Calculated properties

CuAg5Ga4 [C2/m]
functional: r2SCAN meta-GGA
copper 3d density of states at the Fermi energy per eV per copper atom: 0.080
silver 4d density of states at the Fermi energy per eV per silver atom: 0.047
gallium 4s density of states at the Fermi energy per eV per gallium atom: 0.097
gallium 4p density of states at the Fermi energy per eV per gallium atom: 0.32